First-principles data

At the r2SCAN level, monoclinic WVGe₄(110) (C2/m) (12.2 Å thick) shows a work function of 4.9 eV.
At the PBEsol level, the neutral Al vacancy (VAl) in rhombohedral Al₂Fe₅ (R3̄m) (supercell size: 28 atoms, chemical potential limit: Fe-rich) shows a formation energy of 1.9 eV.
According to SevenNet-0 (machine-learned potential), hexagonal PdYAs (P6₃mc) has an elastic constant C44 of 29.75 GPa, a Poisson's ratio (Hill average) of 0.369, a longitudinal speed of sound in a polycrystal of 4.054 km/s, a transverse speed of sound in a polycrystal of 1.847 km/s and an elastic Debye temperature of 227.6 K.
At the r2SCAN level, substitutional Mn on the vanadium site (Mn_V) in tetragonal Au₂VNb₂ (I4/mmm) (1/5 substitution) shows a density of states within about 0.4 eV of the Fermi level of 0.651 states/eV per atom.
At the r2SCAN+rVV10 level, substitutional Tl on the In site (TlIn) in orthorhombic MnIn₂TeO₈ (Cmmm) (dopant: Tl, 12.5%) shows a net spin moment of the cell of 12 μB and a largest spin moment on one atom of 2.639 μB.
According to r2SCAN, La2AuIn8 (P4/mmm) has a density of states within about 0.4 eV of the Fermi level of 0.416 states/eV per atom.
According to r2SCAN+D3(BJ)-ATM+SOC, a freestanding sheet of monoclinic ZrHfS₂Te₂ (Cm) (layer number N = 1) (remark: doubtful: the gap is so narrow that the bands may be crossed or inverted) has a calculated band gap of 0.1 eV.
At the MACE-MPA-0+D3(BJ) (machine-learned potential) level, triclinic MoCa₂N₃ (P1̄) (remark: without LO-TO splitting) shows a highest zone-center phonon of 800 cm⁻¹.
At the PBEsol level, Ca2Cu3Al (P63/mmc) shows a volume of 18 Å³ per atom.
According to HISS, tetragonal SnNi₂Pu₂(100) (P4/mbm) (3.5 Å thick) (remark: not the ground state) has a work function of 2.7 eV.
At the HLE17 level, orthorhombic RbPS₃ (Immm) shows a calculated widest gap near the Fermi level of 2.265 eV and a calculated gap between filled and empty levels of 2.265 eV.
At the mBEEF level, the (100) surface of ZrPt7Ge2 (I4/mmm) (8.0 Å film) shows a density of states within about 0.2 eV of the Fermi level of 0.455 states/eV per atom.
At the r2SCAN+D3(BJ)-ATM level, substitutional Br on the F site (BrF) (site 1 of 6) in orthorhombic Ag₂ScMgF₇ (Imm2) (1/28 substitution) shows a substitution energy of 2.5 eV.
At the r2SCAN+D3(BJ)-ATM level, tetragonal MgB₂S₄ (I4/m) shows a hole mass (harmonic mean over directions) of 0.664 m_e.
At the HSE06 level, rhombohedral ordered InP₀.₂₅Sb₀.₇₅(112̄0) (R3m) (4.5 Å thick) shows a calculated smallest direct gap of 2.018 eV.
At the SCAN+rVV10 level, triclinic GaAl₅P₅As (P1) (remark: doubtful: it includes the strain energy of another functional's geometry) shows an energy of mixing from Ga6P5As and Al6P5As in the C2 structure of 3.858 meV/atom.